{"formula": "Ni2 Pd1", "sg": "P-3m1", "xc": "PBE", "volume [Å³/atom]": 13}
{"formula": "S2 Ti1", "case": "sheet", "xc": "PBEsol", "work function [eV]": 5.8}